Calculated properties

When MnRhZn6 in Fm-3m is calculated with DFT (r2SCAN), the formation enthalpy is -0.2 eV per atom.
We ran DFT (r2SCAN) on Ti3PO2 in P-3m1 and found that its formation enthalpy is -2.0 eV per atom.
When Sr2RhO3 in Immm is calculated with DFT (r2SCAN), the formation enthalpy is -2.3 eV per atom.
We ran hybrid DFT (HSE06) on P2Te2O9 in Cc and found that its formation enthalpy is -1.7 eV per atom. Measurements on it find a formation enthalpy of -2264.4 kJ/mol (298 K).
When MnCo5 in P-3m1 is calculated with DFT (r2SCAN), the formation enthalpy is -0.1 eV per atom.
When pyrochlore La2Hf2O7 in Fd-3m is calculated with r2SCAN+rVV10, the formation enthalpy is -3.9 eV per atom.
When Bi2Sn2Te5 in P-3m1 is calculated with hybrid DFT (HSE06), the formation enthalpy is -0.3 eV per atom.
When Ni2VAl in Fm-3m is calculated with DFT (r2SCAN), the formation enthalpy is -0.4 eV per atom.
When HfTaSe4 in P3m1 is calculated with DFT (r2SCAN), the formation enthalpy is -1.2 eV per atom.
We ran r2SCAN+rVV10 on AgZnInSe3 in Cm and found that its formation enthalpy is -0.6 eV per atom.
We ran DFT (PBEsol) on Sc3Fe2Si3 in Cmcm and found that its formation enthalpy is -0.8 eV per atom.
We ran r2SCAN+rVV10 on HgIn2Te2 in P21/m and found that its formation enthalpy is -0.3 eV per atom.
When Rb2SnAs2 in Ibam is calculated with DFT (r2SCAN), the formation enthalpy is -0.5 eV per atom.
When delafossite copper gallium oxide is calculated with r2SCAN+rVV10, the formation enthalpy is -1.6 eV per atom.
When gamma-Ba4Ta2O9 in P63/m is calculated with r2SCANh, the formation enthalpy is -3.2 eV per atom.
We ran r2SCAN+U+rVV10 on FeBrCl in Cmc21 and found that its formation enthalpy is -1.0 eV per atom.